Calculated properties

r2SCAN molecular dynamics run on WSe2, Se knock-on, 2H, 3-fold W-coordinated PKA, 150 atoms, T = 0 K, r2SCAN+rVV10 lattice constants, PKA direction [-0.11 -0.89 1 -0.55] at 104° to a bond, impact parameter 1.2 Å on the Se atom 4.9 Å ahead, one run, E_PKA = 11.9 eV finished: number of Se lattice sites left unoccupied = 1, number of W lattice sites left unoccupied = 0.00, residual misplaced atom count (interstitial, shifted or anti-site) = 1, number of same-species replacements = 0.00, final PKA displacement = 5.9 Å